Computed values

[DD-RSH-CAM] cubic ordered Mg0.25Zn0.75Se in P-43m, cubic, Al_i, ordered phase of the alloy: d_min(Al–Se), q = +3 = 2.38 Å, d_min(Al–Se), q = -1 = 2.41 Å